Crystal & Case & Functional & Remark & Free energy of the seventh intermediate, an adduct, with respect to the isolated reactants at 25 °C [kJ mol⁻¹] & Gibbs energy of the seventh transition state relative to the separated reactants, Si-N breaks, 25 °C [kJ mol⁻¹] & Gibbs energy ΔG of the post-reactive complex relative to the reactants at infinite separation (25 °C) [kJ mol⁻¹] \\
\hline
hydrolytic ring opening of the silicon nitride model cluster SiF$_2$NH(SiH$_2$NH)$_2$ at the Si–N bond of SiF$_2$-NH with H$_3$PO$_4$ assistance in aqueous solution & associative attack at 1 molar etchant, with 3 more water molecules included explicitly & ωB97M-V/C-PCM//B3LYP-D4 & this method missed its lab check & 26.9 & 43.9 & -25.4 \\